Simulation summary

fluorinated bixbyite In2O3(111) slab with 3.4 bridge-site F atoms per nm² of surface, Cl atom (bonded to In of the surface) of reacted HCl (split into Cl (on In) and H (on O)), surface coverage 0.56 nm⁻²
functional: PBEsol ΔSCF on r2SCAN+rVV10 geometries
remark: its lab check passed, but had no case like this; other products may be lower
Cl 2p3/2 core-level binding energy (CLBE, from the surface's pre-adsorption vacuum level, aligned to one measured peak): 203.94 eV

pristine GaAs(110), Cl atom (bonded to Cl) of intact adsorbed Cl2, surface coverage 0.74 nm⁻²
functional: HSE06 ΔSCF on r2SCAN+rVV10 geometries
remark: its lab check passed, but had no case like this; at best metastable, as a reacted form is lower; less sure, as electrons probably drifted into a level that the hole pulls down
Cl 2p3/2 core-level binding energy (CLBE, from the surface's pre-adsorption vacuum level, aligned to one measured peak): 201.54 eV

Ir(111) with a quarter monolayer of O adsorbed at fcc hollows in a (2×2) pattern, Cl atom (in C2H6ClSi; bonded to Si, and to Ir of the surface) of reacted SiMe2Cl2 (split into C2H6ClSi (on Ir and O) and Cl (on Ir)), surface coverage 0.98 nm⁻²
functional: RPBE ΔSCF on r2SCAN+rVV10 geometries
remark: its lab check passed, but had no case like this; other products may be lower
EB(Cl 2p3/2) (EF = 0, calibrated to one experimental line): 199.05 eV

bare TiN(100), Cl atom (bonded to Ti of the surface) of the adsorbed product of the step SiCl3* → SiCl2* + Cl* (earlier: Si2Cl6 dissociates at its bond to SiCl3; SiCl3 = trichlorosilyl), coverage 0.86 per nm²
functional: r2SCAN ΔSCF on r2SCAN+rVV10 geometries
remark: its lab check passed, but had no case like this; the program warned about the relaxation's electronic state; the product may have lower forms
EB(Cl 2p3/2) (EF = 0, calibrated to one experimental line): 197.89 eV

bare rutile TiO2(110), Cl atom (bonded to Ti of the surface) of reacted SiMe3Cl (split into C3H9Si (on O) and Cl (on Ti)), coverage 0.87 per nm²
functional: HSE06 ΔSCF on r2SCAN+rVV10 geometries
remark: its lab check passed, but had no case like this; other products may be lower
Cl 2p3/2 core-level binding energy (CLBE, from the surface's pre-adsorption vacuum level, aligned to one measured peak): 203.98 eV

bare Rh(111), Cl atom (bonded to W, and to Rh of the surface; one of 2 alike) of intact adsorbed WCl5, coverage 1.01 per nm²
functional: PBEsol ΔSCF on r2SCAN+rVV10 geometries
remark: its lab check passed, but had no case like this; includes a rearrangement of the slab; may be in another magnetic state; at best metastable, as a reacted form is lower
EB(Cl 2p3/2) (EF = 0, calibrated to one experimental line): 198.67 eV

am-HfO2 with a surface F concentration of 6.7 at./nm², Cl atom (bonded to Zr, and to 2 Hf of the surface) of intact adsorbed ZrCl4, surface coverage 0.84 nm⁻²
functional: PBEsol ΔSCF on r2SCAN+rVV10 geometries
remark: its lab check passed, but had no case like this; one small patch, and a learned potential made the glass; the surface is metastable, as it has a lower form; a bond of the surface opens
Cl 2p3/2 core-level binding energy (CLBE, from the surface's pre-adsorption vacuum level, aligned to one measured peak): 204.97 eV

adsorbate-free Pd (111) facet, Cl atom (bonded to Mo, and to Pd of the surface; one of 2 alike) of intact adsorbed MoO2Cl2, surface coverage 0.95 nm⁻²
functional: RPBE ΔSCF on r2SCAN+rVV10 geometries
remark: its lab check passed, but had no case like this; at best metastable, as a reacted form is lower
EB(Cl 2p3/2) (EF = 0, calibrated to one experimental line): 198.23 eV

H-terminated Si(111) (one H per top-layer Si atom), Cl atom (in ClOS; bonded to S) of reacted SOCl2 (split into ClOS (on Si) and Cl (on Si)), surface coverage 0.87 nm⁻²
functional: PBEsol ΔSCF on r2SCAN+rVV10 geometries
remark: its lab check passed, but had no case like this; other products may be lower; less sure, as electrons probably drifted into a level that the hole pulls down
Cl 2p3/2 core-level binding energy (CLBE, from the surface's pre-adsorption vacuum level, aligned to one measured peak): 204.58 eV

AlN(10-10), with one NH2 on each top Al and one H on each top N, Cl atom (bonded to B; accepting an H bond from N; one of 2 alike) of intact adsorbed BCl3, coverage 1.08 per nm²
functional: HSE06 ΔSCF on r2SCAN+rVV10 geometries
remark: its lab check passed, but had no case like this
Cl 2p3/2 core-level binding energy (CLBE, from the surface's pre-adsorption vacuum level, aligned to one measured peak): 203.37 eV

bare GaN(10-10), Cl atom (bonded to Hf, and to Ga of the surface; one of 4 alike) of intact adsorbed HfCl4, coverage 1.01 per nm²
functional: HSE06 ΔSCF on r2SCAN+rVV10 geometries
remark: its lab check passed, but had no case like this
Cl 2p3/2 core-level binding energy (CLBE, from the surface's pre-adsorption vacuum level, aligned to one measured peak): 204.16 eV

a-InGaZnO4 (6.9 OH/nm²), Cl atom (in Cl2Zr; bonded to Zr) of the adsorbed product of the step O-H* + O-ZrCl3* → (O)2ZrCl2* + HCl (earlier: ZrCl4 binds at O-H and loses Cl as HCl), surface coverage 0.86 nm⁻²
functional: r2SCAN ΔSCF on r2SCAN+rVV10 geometries
remark: its lab check passed, but had no case like this; one small patch, and a learned potential made the glass; the surface is metastable, as it has a lower form; the product may have lower forms
Cl 2p3/2 core-level binding energy (CLBE, from the surface's pre-adsorption vacuum level, aligned to one measured peak): 202.65 eV

bare (010) β-Ga2O3, Cl atom (bonded to Hf; Cl-Hf 2.36 Å) of intact adsorbed HfCl4, surface coverage 0.73 nm⁻²
functional: PBEsol ΔSCF on r2SCAN+rVV10 geometries
remark: its lab check passed, but had no case like this; the surface is metastable, as it has a lower form; at best metastable, as a reacted form is lower; a bond of the surface opens
Cl 2p3/2 core-level binding energy (CLBE, from the surface's pre-adsorption vacuum level, aligned to one measured peak): 204.13 eV

Si0.5Ge0.5(100)-(2×1) slab whose dimer atoms each carry one Cl, surface Cl atom (bonded to Al of the adsorbate; 2.2 Å above the adsorbate-free surface's top heavy atom) beside reacted AlEt3 (split into C4H10AlCl (with Cl from the slab, with no bond to the surface) and C2H5 (on Si)), surface coverage 0.82 nm⁻²
functional: r2SCAN ΔSCF on r2SCAN+rVV10 geometries
remark: its lab check passed, but had no case like this; one random arrangement of the alloy; other products may be lower
Cl 2p3/2 core-level binding energy (CLBE, from the surface's pre-adsorption vacuum level, aligned to one measured peak): 203.63 eV